First-principles data

formula  space group  system  functional  remark  result
Mg<sub>2</sub>BeC  R3m, no. 160  spin-orbit: if heavy  DFT (r2SCAN)  -  phonon-limited resistivity at 300 K along the best direction in r2SCAN, with any correction for spin-orbit coupling 21.39 μΩ cm; ratio of the highest to the lowest resistivity by direction in r2SCAN, with any correction for spin-orbit coupling 1.04; phonon-limited resistivity at 77 K by Ziman's formula in r2SCAN, with any correction for spin-orbit coupling 1.42 μΩ cm; rise of the phonon-limited resistivity with temperature at 300 K in r2SCAN, with any correction for spin-orbit coupling 0.477 % per K; Drude lifetime of the electrons at 300 K in r2SCAN, with any correction for spin-orbit coupling 28.7 fs; plasma energy in r2SCAN, with any correction for spin-orbit coupling 2.79 eV
K<sub>8</sub>LiTe  R3m, no. 160  -  DFT (r2SCAN)  -  shear modulus 2 GPa; Young's modulus 6 GPa
ordered Sr<sub>0.5</sub>Ca<sub>0.5</sub>NiH<sub>3</sub>  P4/nmm, no. 129  -  DFT (r2SCAN)  -  bulk modulus 77 GPa
Be<sub>7</sub>SiN<sub>6</sub>  P-4m2, no. 115  temperature: 300  Boltzmann equation in PET-MAD, on a structure that the potential relaxed and DFT didn't  -  share of the lattice thermal conductivity that is tunnelling between modes at 300 K by the Boltzmann equation in a learned potential 2.37 %; share of the heat-carrying phonons' scattering that is by four-phonon collisions at 300 K by the Boltzmann equation in a learned potential 5.4 %; free path beyond which half of the heat is carried at 300 K by the Boltzmann equation in a learned potential 18.4 nm; lattice thermal conductivity along a at 300 K by the Boltzmann equation in a learned potential 36.91 W/(m K); lattice thermal conductivity along b at 300 K by the Boltzmann equation in a learned potential 36.91 W/(m K); lattice thermal conductivity along c at 300 K by the Boltzmann equation in a learned potential 11.44 W/(m K)
HgP<sub>2</sub>  Pna2<sub>1</sub>, no. 33  temperature: 600, bands: hse06, carriers: holes, doping: 19  phonons at Γ and the response to a field (r2SCAN)  -  static permittivity, as AMSET was given it 15.4; polar phonon's effective energy 14 meV
ZnBeTe<sub>2</sub>  R3m, no. 160  -  DFT (r2SCAN)  -  formation energy -0.5 eV per atom
SrRh<sub>2</sub>Bi<sub>2</sub>  P4/nmm, no. 129  -  DFT (r2SCAN)  the magnetic order is undecided  largest atomic moment 0.33 μB; magnetisation 0.00 T; size of the spin polarisation at Fermi level 0.00 %; lead of parallel spins over the best other order -1 meV per magnetic atom
C14 ScMn<sub>2</sub>  -  spin-unpolarized  DFT (r2SCAN)  -  volume 14 Å³ per atom